Within DFT-r2SCAN, La$_{3}$GaO in #123 is found to have a bulk modulus of 57 GPa.
Ba$_{3}$Cu$_{2}$Fe$_{2}$O$_{5}$Se$_{2}$ in #139 was studied in DFT-r2SCAN, where its gap slope with pressure equals 43.3 meV/GPa, its calculated gap slope with log volume equals -3.89 eV, its calculated least direct gap slope with log volume equals -4.08 eV, its log moment slope with log volume equals 0.10 and its hydrostatic bulk modulus equals 90.0 GPa.
Within DFT-r2SCAN, V$_{4}$GeC$_{2}$Sb in #187 is found to have a states at Fermi level with spin-orbit coupling of 0.45 per eV per atom.
La$_{2}$NbIr$_{3}$Ge$_{4}$ in #115 was studied in DFT-r2SCAN, where its mean Bader charge (La) equals 1.60 e, its mean Bader charge (Nb) equals 1.03 e, its mean Bader charge (Ir) equals -1.31 e and its mean Bader charge (Ge) equals -0.08 e.
C$_{4}$H$_{16}$N$_{10}$O$_{6}$Se in #2 was studied in r2SCAN + spin-orbit coupling, where its valence spin splitting equals 0.00 meV, its valence spin splitting coefficient α equals 0.00 eV Å, its conduction spin splitting equals 0.00 meV and its conduction spin splitting coefficient α equals 0.00 eV Å.
UHfN$_{2}$ in #166 was studied in DFT-r2SCAN, where its reflectance (450 nm) equals 30 %, its reflectance (550 nm) equals 43 %, its reflectance (633 nm) equals 54 % and its reflectance (650 nm) equals 56 %.
TiVAl in C2/m was studied in DFT-r2SCAN, where its bulk modulus equals 120 GPa.
RbKH$_{2}$Cl$_{4}$ in #97 was studied in r2SCAN shifted to the HSE06 gap, where its onset of direct absorption at 1 per μm equals 6.80 eV, its calculated onset above band gap equals 0.03 eV, its onset of direct absorption at 10 per μm equals 7.69 eV, its direct absorption at 589 nm equals 0.00 per μm and its efficiency of an ideal solar cell 0.5 μm thick by direct absorption equals 0.0 %.